Computed values

Within r2SCAN, the (001) surface of CrCo [Pmma] (17.2 Å film) is found to have an E_surf of 3.17 J/m². Lu4SO7 [Cm] was studied in PBEsol, where its calculated band gap equals 2.71 eV.